Relaxed structures from a DFT study of Fe on Si's site at the C core of the 90° Shockley partial in SiC (F-43m)

They can include metastable forms and reference structures, such as a clean host or a free molecule. Learned potentials proposed many of the starting structures, and made any amorphous part.

The defect in the dipole's cell (C288FeSi287, charge +2, net moment 2 μB), relaxed in r2SCAN:
576
Lattice="15.0888 -15.1411 0.0158 16.9147 15.1411 -0.0209 0 0 12.3218" pbc="T T T"
Si 17.456 -12.28 0.011
C 8.441 -7.883 0.012
C 15.647 -5.362 0.004
C 20.933 -5.376 0.006
Si 22.705 -4.789 0.023
Si 6.601 -4.697 0.009
Si 17.435 -4.732 0.003
C 22.77 -2.896 0.027
C 27.855 -2.935 0.02
C 6.527 -2.803 0.005
C 12.194 -2.823 0
Si 2.877 -2.196 0.01
Si 14.035 -2.199 0.002
C 2.622 -0.307 0.027
C 14.29 -0.313 0.003
Si 0.81 0.325 0.002
Si 6.046 0.37 0.022
C 27.248 2.146 -0.001
C 16.274 2.213 -0.004
Si 23.511 2.757 0.048
Si 12.823 2.9 -0.002
C 18.151 4.736 -0.003
C 23.545 4.684 0.015
C 12.864 4.763 0.004
Si 25.349 5.331 0
Si 14.629 5.377 0.001
Si 19.945 5.361 0
C 9.34 7.242 -0.003
C 14.637 7.253 0.006
C 19.965 7.257 -0.001
Si 11.105 7.847 0.019
Si 16.401 7.888 -0.001
Si 21.754 7.891 0.002
C 11.084 9.711 0.048
C 16.365 9.775 -0.003
C 21.731 9.792 -0.006
Si 12.835 10.339 0.011
Si 18.129 10.41 -0.007
C 18.033 12.301 -0.014
Si 14.477 12.903 -0.011
Si 10.924 0.504 0.122
Si 24.546 -2.348 0.167
C 25.161 -0.554 0.691
Si 8.798 0.513 1.181
C 26.622 -0.522 1.367
C 13.047 -12.936 1.545
Si 14.812 -12.293 1.549
C 14.736 -10.405 1.547
C 20.03 -10.365 1.531
Si 16.504 -9.768 1.546
C 11.13 -7.886 1.545
C 16.492 -7.882 1.544
C 21.776 -7.88 1.538
Si 12.931 -7.253 1.547
Si 18.262 -7.248 1.544
C 12.968 -5.351 1.546
C 18.296 -5.366 1.543
C 7.55 -5.298 1.545
Si 20.07 -4.751 1.546
Si 9.368 -4.665 1.509
Si 14.774 -4.729 1.545
C 20.158 -2.865 1.538
C 14.881 -2.835 1.546
C 9.409 -2.732 1.453
Si 11.333 -2.157 1.526
Si 16.699 -2.203 1.538
C 22.192 -0.379 1.48
C 16.937 -0.316 1.524
Si 18.76 0.316 1.498
Si 30.176 0.313 1.517
C 3.259 2.232 1.533
C 13.643 2.222 1.539
C 18.955 2.203 1.525
C 8.446 2.32 1.468
Si 26.268 2.733 1.549
Si 20.783 2.812 1.531
Si 4.979 2.91 1.515
Si 15.423 2.853 1.538
Si 10.2 2.95 1.527
C 15.493 4.737 1.541
C 20.842 4.713 1.537
C 26.241 4.666 1.535
C 10.218 4.796 1.538
Si 6.695 5.406 1.508
Si 11.989 5.38 1.544
Si 17.272 5.371 1.538
C 17.29 7.261 1.539
C 22.667 7.253 1.543
Si 13.75 7.868 1.549
Si 19.07 7.894 1.538
C 19.041 9.79 1.535
Si 15.467 10.393 1.539
Si 20.821 10.431 1.533
C 15.375 12.28 1.529
Si 17.114 12.93 1.525
C 16.891 14.822 1.518
Si 11.131 -9.802 1.55
Si 23.547 -7.295 1.551
Si 7.544 -7.232 1.555
C 23.545 -5.446 1.56
Si 25.295 -4.85 1.628
C 3.826 -2.811 1.555
Si 26.99 -2.358 1.576
Si 21.933 -2.273 1.555
Si 5.61 -2.149 1.567
C 5.335 -0.259 1.611
C 11.737 -0.296 1.587
Si 3.474 0.349 1.562
Si 13.496 0.335 1.555
C 24.379 2.108 1.633
Si 22.649 5.331 1.561
C 11.989 7.242 1.557
C 13.719 9.743 1.554
C 25.276 -3.002 1.724
Si 23.931 0.243 1.873
C 9.089 -0.276 2.912
Si 8.596 -2.111 3.026
C 29.288 -0.338 3.021
Si 21.345 0.272 3.012
Si 27.424 0.263 2.989
Si 7.577 2.955 3.017
C 7.579 4.804 3.044
C 15.713 -12.925 3.089
Si 17.461 -12.281 3.091
C 12.049 -10.421 3.087
C 17.394 -10.399 3.086
Si 13.834 -9.78 3.086
Si 19.147 -9.756 3.081
C 8.442 -7.883 3.092
C 13.824 -7.885 3.085
C 19.132 -7.885 3.082
Si 15.609 -7.254 3.084
Si 20.895 -7.272 3.081
Si 10.237 -7.231 3.082
C 15.648 -5.364 3.083
C 20.907 -5.414 3.085
C 10.258 -5.302 3.07
Si 22.672 -4.846 3.093
Si 12.083 -4.705 3.085
Si 17.434 -4.734 3.082
Si 6.653 -4.641 3.091
C 22.684 -3.018 3.089
C 27.862 -2.915 3.118
C 12.164 -2.804 3.094
C 17.539 -2.845 3.078
C 6.647 -2.669 3.09
Si 2.869 -2.198 3.088
Si 14.026 -2.193 3.088
Si 19.329 -2.222 3.075
C 2.627 -0.305 3.088
C 14.29 -0.308 3.106
C 19.553 -0.332 3.052
Si 0.822 0.327 3.073
Si 16.104 0.326 3.082
Si 10.866 0.355 3.096
C 11.013 2.24 3.061
C 16.281 2.213 3.075
C 21.656 2.159 3.087
C 27.242 2.161 3.061
C 5.823 2.35 3.067
Si 18.081 2.845 3.07
Si 29.033 2.823 3.06
Si 12.79 2.858 3.076
C 12.845 4.736 3.083
C 18.156 4.738 3.075
C 23.544 4.683 3.118
Si 25.351 5.331 3.082
Si 9.342 5.402 3.074
Si 14.618 5.363 3.081
Si 19.952 5.364 3.077
C 14.63 7.243 3.086
C 9.339 7.254 3.083
C 19.975 7.268 3.076
Si 11.109 7.844 3.103
Si 16.397 7.883 3.08
Si 21.769 7.907 3.08
C 11.095 9.698 3.132
C 16.362 9.771 3.078
C 21.763 9.831 3.072
Si 12.835 10.348 3.102
Si 18.126 10.408 3.073
C 18.028 12.298 3.066
Si 14.476 12.913 3.065
Si 6 0.505 3.2
Si 23.527 2.763 3.173
Si 24.364 -2.352 3.273
C 23.852 -0.516 3.735
Si 8.116 0.519 4.266
C 22.315 -0.499 4.397
C 13.037 -12.937 4.623
Si 14.807 -12.296 4.628
C 14.734 -10.407 4.628
C 20.029 -10.361 4.63
Si 11.15 -9.778 4.627
Si 16.503 -9.771 4.626
C 11.14 -7.871 4.621
C 16.489 -7.885 4.625
C 21.779 -7.877 4.621
Si 18.259 -7.252 4.622
Si 23.548 -7.282 4.638
Si 7.543 -7.231 4.633
Si 12.937 -7.247 4.624
C 18.29 -5.373 4.623
C 23.547 -5.426 4.646
C 7.55 -5.3 4.631
C 12.973 -5.35 4.621
Si 20.063 -4.765 4.622
Si 9.366 -4.666 4.623
Si 14.778 -4.729 4.623
C 20.14 -2.889 4.619
C 3.81 -2.827 4.623
C 14.887 -2.839 4.623
C 9.403 -2.734 4.622
Si 21.91 -2.327 4.609
Si 26.968 -2.276 4.64
Si 5.58 -2.151 4.627
Si 16.701 -2.204 4.619
C 26.741 -0.383 4.561
C 16.938 -0.317 4.618
Si 3.419 0.344 4.643
Si 13.442 0.343 4.645
Si 18.742 0.319 4.598
Si 30.158 0.311 4.578
C 3.254 2.232 4.621
C 13.633 2.222 4.62
C 18.945 2.208 4.611
C 8.436 2.323 4.553
Si 15.421 2.849 4.615
Si 20.769 2.826 4.612
Si 26.339 2.812 4.632
Si 4.977 2.915 4.621
Si 10.194 2.909 4.597
C 15.491 4.735 4.62
C 20.836 4.725 4.619
C 26.278 4.714 4.617
C 10.214 4.77 4.609
Si 22.643 5.348 4.637
Si 6.697 5.405 4.595
Si 11.984 5.372 4.625
Si 17.272 5.368 4.616
C 11.988 7.236 4.639
C 17.289 7.258 4.618
C 22.663 7.263 4.623
Si 13.75 7.864 4.629
Si 19.068 7.89 4.616
C 13.721 9.737 4.633
C 19.038 9.784 4.612
Si 15.467 10.395 4.619
Si 20.816 10.424 4.611
C 15.376 12.286 4.609
Si 17.115 12.932 4.605
C 16.892 14.825 4.587
Si 25.304 -4.828 4.686
C 25.284 -2.974 4.744
Si 11.297 -2.158 4.65
C 5.18 -0.283 4.679
C 11.576 -0.27 4.692
C 24.556 2.145 4.727
Si 24.997 0.265 4.95
C 7.825 -0.285 5.98
Si 21.51 0.27 6.037
Si 8.323 -2.145 6.099
C 19.637 -0.334 6.098
C 29.361 -0.339 6.133
Si 27.571 0.267 6.09
C 21.685 2.166 6.127
C 5.872 2.26 6.146
Si 18.075 2.847 6.15
Si 7.584 2.942 6.105
C 7.578 4.793 6.13
Si 9.343 5.391 6.149
C 18.033 12.302 6.149
Si 14.477 12.907 6.148
C 15.708 -12.925 6.171
Si 17.456 -12.28 6.172
C 12.053 -10.413 6.169
C 17.394 -10.395 6.168
Si 13.836 -9.775 6.169
Si 19.146 -9.739 6.163
C 8.443 -7.878 6.173
C 13.824 -7.881 6.166
C 19.138 -7.867 6.163
Si 15.609 -7.252 6.166
Si 20.907 -7.251 6.162
Si 10.242 -7.239 6.162
C 15.647 -5.361 6.165
C 20.93 -5.377 6.167
C 10.273 -5.326 6.151
Si 22.702 -4.784 6.183
Si 6.601 -4.696 6.17
Si 12.093 -4.716 6.162
Si 17.435 -4.732 6.163
C 22.757 -2.895 6.184
C 27.852 -2.919 6.174
C 6.527 -2.802 6.166
C 12.195 -2.822 6.162
C 17.543 -2.842 6.16
Si 2.877 -2.196 6.172
Si 14.036 -2.198 6.163
Si 19.34 -2.218 6.151
C 2.621 -0.307 6.191
C 14.291 -0.313 6.164
Si 0.808 0.326 6.167
Si 16.096 0.325 6.152
Si 6.045 0.37 6.183
C 16.275 2.212 6.156
C 27.265 2.16 6.164
C 11.064 2.345 6.153
Si 23.535 2.774 6.203
Si 29.043 2.834 6.154
Si 12.823 2.9 6.159
C 18.15 4.736 6.157
C 23.545 4.693 6.176
C 12.865 4.763 6.165
Si 25.35 5.338 6.158
Si 14.629 5.377 6.162
Si 19.944 5.362 6.157
C 9.341 7.245 6.159
C 14.637 7.253 6.167
C 19.965 7.259 6.158
Si 11.106 7.851 6.181
Si 16.401 7.888 6.16
Si 21.753 7.895 6.16
C 11.086 9.715 6.209
C 16.366 9.776 6.159
C 21.731 9.795 6.153
Si 12.833 10.351 6.169
Si 18.129 10.411 6.154
Si 24.526 -2.321 6.331
Si 10.924 0.504 6.284
C 25.058 -0.496 6.765
Si 8.798 0.513 7.342
C 26.585 -0.495 7.484
C 9.409 -2.731 7.614
C 22.171 -0.37 7.645
C 8.446 2.32 7.629
C 13.049 -12.935 7.709
Si 14.813 -12.293 7.712
C 14.737 -10.405 7.709
C 20.031 -10.363 7.692
Si 11.131 -9.8 7.709
Si 16.505 -9.768 7.708
C 11.13 -7.885 7.706
C 16.492 -7.882 7.706
C 21.777 -7.877 7.699
Si 12.931 -7.252 7.707
Si 23.547 -7.29 7.711
Si 7.544 -7.227 7.715
Si 18.263 -7.247 7.704
C 12.968 -5.351 7.708
C 18.296 -5.365 7.704
C 23.546 -5.439 7.72
C 7.551 -5.295 7.706
Si 9.368 -4.663 7.67
Si 14.775 -4.729 7.706
Si 20.07 -4.749 7.705
C 20.156 -2.863 7.7
C 3.826 -2.811 7.716
C 14.883 -2.835 7.708
Si 21.927 -2.263 7.709
Si 26.975 -2.333 7.718
Si 11.334 -2.157 7.687
Si 16.701 -2.203 7.7
Si 5.61 -2.148 7.728
C 11.738 -0.296 7.748
C 16.941 -0.316 7.687
Si 3.474 0.349 7.724
Si 13.497 0.335 7.716
Si 18.767 0.316 7.657
Si 30.165 0.314 7.679
C 3.26 2.232 7.695
C 13.643 2.222 7.7
C 18.955 2.203 7.684
Si 26.265 2.738 7.702
Si 20.782 2.818 7.68
Si 4.979 2.911 7.676
Si 15.424 2.853 7.699
Si 10.2 2.951 7.688
C 15.494 4.737 7.701
C 20.841 4.719 7.694
C 26.241 4.671 7.694
C 10.218 4.796 7.699
Si 22.644 5.349 7.709
Si 6.695 5.407 7.67
Si 11.989 5.381 7.705
Si 17.273 5.371 7.698
C 11.99 7.242 7.717
C 17.29 7.261 7.7
C 22.664 7.265 7.7
Si 13.75 7.869 7.708
Si 19.07 7.894 7.698
C 13.718 9.746 7.711
C 19.042 9.79 7.696
Si 15.466 10.394 7.699
Si 20.821 10.432 7.694
C 15.373 12.282 7.69
Si 17.111 12.931 7.688
C 16.884 14.822 7.685
Si 25.297 -4.842 7.785
C 5.335 -0.258 7.772
C 24.371 2.131 7.795
C 25.272 -2.993 7.874
Si 23.915 0.275 7.985
C 9.089 -0.276 9.072
Si 27.368 0.261 9.128
C 12.046 -10.425 9.247
C 17.395 -10.398 9.247
Si 13.832 -9.781 9.247
Si 19.149 -9.754 9.242
C 13.823 -7.886 9.246
C 19.135 -7.882 9.243
Si 15.609 -7.254 9.245
Si 20.898 -7.267 9.241
Si 10.237 -7.231 9.243
C 15.649 -5.363 9.245
C 20.912 -5.404 9.246
C 10.258 -5.302 9.232
Si 12.083 -4.705 9.246
Si 17.436 -4.732 9.244
C 17.543 -2.843 9.242
Si 2.868 -2.198 9.25
Si 14.026 -2.193 9.25
Si 19.334 -2.219 9.238
Si 8.597 -2.111 9.187
C 2.626 -0.305 9.25
C 19.561 -0.329 9.221
C 29.259 -0.34 9.188
Si 0.82 0.327 9.236
Si 16.105 0.327 9.243
Si 21.348 0.294 9.175
C 11.013 2.24 9.222
C 16.281 2.213 9.236
C 21.645 2.176 9.244
C 27.232 2.156 9.219
C 5.824 2.35 9.228
Si 18.081 2.846 9.229
Si 29.03 2.818 9.22
Si 12.79 2.858 9.236
Si 7.578 2.955 9.178
C 12.845 4.736 9.243
C 18.156 4.738 9.235
C 7.579 4.804 9.205
Si 25.345 5.335 9.237
Si 9.342 5.402 9.234
Si 14.619 5.363 9.241
Si 19.951 5.365 9.236
C 14.63 7.243 9.245
C 9.339 7.254 9.243
C 19.976 7.269 9.237
Si 16.397 7.883 9.241
Si 21.769 7.91 9.24
C 16.362 9.771 9.239
C 21.763 9.833 9.234
Si 18.126 10.408 9.235
C 18.028 12.298 9.227
Si 14.468 12.912 9.224
C 15.713 -12.924 9.251
Si 17.462 -12.28 9.253
C 8.441 -7.881 9.253
Si 22.678 -4.836 9.253
Si 6.653 -4.64 9.252
C 22.692 -2.994 9.252
C 27.853 -2.913 9.265
C 12.165 -2.804 9.255
C 6.648 -2.669 9.252
C 14.291 -0.308 9.267
Si 10.866 0.355 9.257
Si 23.496 2.805 9.303
C 23.533 4.711 9.265
Si 11.109 7.843 9.262
C 11.094 9.696 9.289
Si 12.832 10.347 9.256
Si 24.388 -2.351 9.421
Si 6 0.506 9.361
C 23.813 -0.463 9.845
Si 8.117 0.519 10.427
C 22.346 -0.477 10.572
C 26.73 -0.435 10.743
Si 30.147 0.311 10.74
C 8.436 2.323 10.714
C 16.885 14.825 10.747
C 13.033 -12.939 10.784
Si 14.806 -12.297 10.789
C 14.732 -10.408 10.789
C 20.029 -10.361 10.79
Si 11.145 -9.785 10.787
Si 16.502 -9.77 10.787
C 11.137 -7.877 10.782
C 16.49 -7.884 10.786
C 21.778 -7.877 10.782
Si 18.261 -7.25 10.783
Si 23.547 -7.284 10.798
Si 7.543 -7.231 10.794
Si 12.935 -7.25 10.785
C 12.972 -5.352 10.782
C 18.294 -5.37 10.785
C 23.546 -5.427 10.805
C 7.55 -5.3 10.792
Si 20.067 -4.76 10.785
Si 25.304 -4.842 10.842
Si 9.366 -4.667 10.784
Si 14.777 -4.73 10.784
C 20.151 -2.88 10.783
C 3.811 -2.828 10.784
C 14.887 -2.839 10.784
C 9.403 -2.734 10.783
Si 21.925 -2.321 10.781
Si 26.977 -2.312 10.807
Si 5.581 -2.152 10.788
Si 11.297 -2.158 10.811
Si 16.701 -2.203 10.781
C 5.181 -0.283 10.839
C 16.939 -0.316 10.78
Si 3.42 0.344 10.803
Si 13.441 0.343 10.805
Si 18.742 0.321 10.762
C 3.254 2.232 10.782
C 13.633 2.222 10.78
C 18.942 2.209 10.774
C 24.489 2.193 10.824
Si 15.422 2.849 10.776
Si 20.761 2.831 10.773
Si 26.327 2.792 10.777
Si 4.977 2.915 10.782
Si 10.194 2.908 10.758
C 15.492 4.735 10.78
C 20.835 4.727 10.781
C 26.266 4.702 10.776
C 10.214 4.769 10.77
Si 6.697 5.405 10.756
Si 11.984 5.371 10.786
Si 17.273 5.368 10.777
Si 22.639 5.351 10.797
C 11.988 7.235 10.799
C 17.289 7.257 10.779
C 22.662 7.265 10.786
Si 13.75 7.863 10.788
Si 19.069 7.889 10.778
C 13.719 9.737 10.79
C 19.038 9.783 10.774
Si 15.466 10.393 10.778
Si 20.816 10.423 10.773
C 15.371 12.285 10.768
Si 17.112 12.932 10.765
C 25.286 -2.984 10.899
C 11.575 -0.271 10.852
Fe 24.938 0.3 11.186
C 7.825 -0.285 12.141
Si 21.504 0.273 12.219
C 15.708 -12.925 12.331
C 12.048 -10.418 12.33
C 17.394 -10.395 12.328
Si 13.834 -9.778 12.33
Si 19.146 -9.739 12.323
C 13.822 -7.883 12.327
C 19.139 -7.866 12.324
Si 15.608 -7.253 12.327
Si 20.907 -7.252 12.323
Si 10.241 -7.242 12.324
C 10.272 -5.328 12.312
Si 12.092 -4.717 12.323
C 17.544 -2.841 12.321
Si 19.342 -2.218 12.315
Si 8.323 -2.146 12.26
C 19.639 -0.333 12.262
C 29.354 -0.342 12.294
Si 16.093 0.326 12.312
Si 27.555 0.254 12.272
C 21.672 2.163 12.291
C 5.872 2.259 12.307
C 11.064 2.344 12.314
Si 18.074 2.848 12.313
Si 29.038 2.828 12.313
Si 7.584 2.941 12.266
C 7.577 4.793 12.29
Si 9.343 5.389 12.309
